First-principles data

Task: estimate the HSE06 hybrid DFT result for lanthanum substituting for hafnium in m-hafnium(IV) oxide (charge 0, spin 1/2, about C1 symmetry, nucleus: Hf with 7 O at 2.02 to 2.46 Å, 2.04 Å from the atom with the most spin) (remark: the isotropic part lacks core polarization).
Answer: principal component of A(¹⁷⁷Hf) with the smallest absolute value -21.2 MHz, hafnium-177 hyperfine interaction tensor eigenvalue with the middle absolute value -22.1 MHz and largest-magnitude principal value of the ¹⁷⁷Hf hyperfine tensor -24.6 MHz